Formula	Case	Functional	Remark	Result
vacancy on the Si site near the SiO2-on-4H-SiC(1-100) interface	site bonded to 3 C + 1 O, 4H-SiC region, 1.0 Å from interface 1	HISS	one site in one model; the defect moves or rebonds away from this site; includes a wider rearrangement of the stack; the same calculation in HSE06 missed its lab check	U_eff (q = +1) 0.98 eV; U_eff (q = 0) 0.50 eV
As vacancy close to the interface between Al2O3 and the As-terminated In0.5Ga0.5As(001) surface	6.8 Å deep in In0.5Ga0.5As, measured from interface 1 (upper As-terminated (001) face of In0.5Ga0.5As against Al2O3), 2 Ga + 2 In neighbours	r²SCAN	one site in one model; the same calculation in HSE06 missed its lab check	U_eff (q = +2) -0.52 eV; U_eff (q = +1) 1.23 eV; U_eff (q = 0) -0.05 eV